KCuPuCl6 in #2 was studied in r2SCAN+U+rVV10, where its net spin moment equals 0.44 μ_B/atom.